Calculations on initially bare a-Al2O3 with 14.4 HF adsorbed per nm² (lateral cell area of 1.11 nm²) with r2SCAN+rVV10 (remark: a rebuilt layer, which a real surface needn't reach; one patch of a glass that a learned potential made; the slab may be too thin) yield a highest occupied level of the slab's upper half (relative to vacuum) of -7.36 eV and a lowest unoccupied level of the slab's upper half (relative to vacuum) of -1.89 eV.
With HSE06//r2SCAN+rVV10, we obtain for restructured a-HfO2 with F after adsorption of 5.0 HF molecules per nm² (lateral cell area of 1.20 nm²) (remark: a rebuilt layer, which a real surface needn't reach; one patch of a glass that a learned potential made) a highest occupied level of the slab's upper half (relative to vacuum) of -9.09 eV and a lowest unoccupied level of the slab's upper half (relative to vacuum) of -2.73 eV.
Calculations on β-Si3N4(0001) terminated by 6.0 NH2 and 6.0 NH per nm², after substitution of 0.7 NH2 per nm² by F (lateral cell area of 1.50 nm²) with HSE06//r2SCAN+rVV10 yield a highest occupied level of the slab's upper half (relative to vacuum) of -5.17 eV and a lowest unoccupied level of the slab's upper half (relative to vacuum) of -0.65 eV.